DFT results

Task: estimate the DFT (r2SCAN) result for Ba2HfFeO6 (Fm-3m).
Answer: lowest zone-centre optic mode frequency (negative when imaginary) 127.6 1/cm

Q: What does PET-OMat-S (machine-learned potential) give for Sc<sub>2</sub>SbTe (R-3m, #166) (lattice fixed to that of Sc<sub>2</sub>SbSe)?
A: The lowest zone-centre optic mode frequency (negative when imaginary) is 136.4 1/cm.

Task: estimate the hybrid DFT (HSE06) result for Sc<sub>2</sub>Ni<sub>2</sub>Ge (Immm, #71) ((010) biaxial strain, ε = +2%).
Answer: lowest zone-centre optic mode frequency (negative when imaginary) 119.7 1/cm

Task: estimate the hybrid DFT (HSE06) result for GaVO4 (I-4) (at 2 GPa).
Answer: lowest zone-centre optic mode frequency (negative when imaginary) 112.7 1/cm

Q: What does r²SCAN+D3(BJ) give for Ca<sub>3</sub>MgO<sub>4</sub> (Cmmm, #65)?
A: The lowest zone-centre optic mode frequency (negative when imaginary) is 146.0 1/cm, the ⟨ε<sub>∞</sub>⟩ is 3.480 and the n<sub>∞</sub> (orientational average) is 1.866.

Q: What does PET-OMat-S (machine-learned potential) give for Ta3Cu2 (I4/mmm)?
A: The lowest zone-centre optic mode frequency (negative when imaginary) is 91.60 1/cm.

Q: What does hybrid DFT (HSE06) give for MnNiPtAl (F-43m, #216) (remark: doubtful: the run may have ended in a false, metastable or unconverged electronic or spin state)?
A: The lowest zone-centre optic mode frequency (negative when imaginary) is 152.1 1/cm.

Task: estimate the DFT (PBEsol) result for SrAl<sub>2</sub>Si<sub>2</sub>O<sub>8</sub> (P-3, #147) (lattice fixed to that of BaAl<sub>2</sub>Si<sub>2</sub>O<sub>8</sub>).
Answer: lowest zone-centre optic mode frequency (negative when imaginary) 78.10 1/cm

Task: estimate the rVV10 result for Mo<sub>3</sub>S<sub>3</sub>Se<sub>2</sub>Te (Cm, #8).
Answer: lowest zone-centre optic mode frequency (negative when imaginary) 90.36 1/cm

Q: What does DFT (r2SCAN) give for TaPd5 (Cmmm) (+0.8% biaxial strain in the (010) plane)?
A: The lowest zone-centre optic mode frequency (negative when imaginary) is 96.09 1/cm.

Q: What does hybrid DFT (HSE06) give for CaMnS2O8 (C2/m) (remark: doubtful: two programs disagree under PBEsol)?
A: The lowest zone-centre optic mode frequency (negative when imaginary) is 42.11 1/cm.

Task: estimate the DFT (PBEsol) result for Ti<sub>2</sub>NiAu (P4mm, #99) ((100) biaxial strain, ε = +2.4%).
Answer: lowest zone-centre optic mode frequency (negative when imaginary) 120.6 1/cm